compound	system	functional	remark	quadrupole coupling C_Q of ⁶⁷Zn [MHz]	field-gradient asymmetry η
amorphous InGaZnO4	Zn atom (bonded to 5 O; 3.35 Å from the defect) at interstitial H (charge -1; as a hydroxyl; nearest metals Ga at 2.5 Å, Ga at 2.5 Å, Ga at 2.8 Å, Ga at 2.9 Å and In at 3.0 Å)	r²SCAN	such values missed their lab check; a learned potential made the glass; metals trap two of the electrons, and in HSE06 such forms are almost never as stable as charge +1; includes a lasting rearrangement of the glass	-12.3	0.85